LaY3Po4 (Pm-3m) / LDA+SOC / near-Fermi-level density of states (DOS, window half-width ≈ 0.4 eV): 0.748 states/eV per atom
Al₃NiCoIr (No. 38), (010) facet, 8.2 Å film / v2-sregTM (remark: doubtful) / near-Fermi-level density of states (DOS, window half-width ≈ 0.2 eV): 0.416 states/eV per atom / spin polarization around the Fermi energy: -16.68 %
MoNb₂Ti (No. 225), (110) facet, 6.8 Å film / PBEsol / near-Fermi-level density of states (DOS, window half-width ≈ 0.2 eV): 1.446 states/eV per atom
Al₄GaAs₄Sb (No. 119) / r2SCAN / V/N: 24.1 A^3/atom